Calculated properties

BEEF-vdW predicts that NiGa2S4 (C2/m) has a magnetization M of 0.00 μB per atom.

HISS predicts that AlCoRhNi (Pmmm) has a magnetization M of 0.73 μB per atom.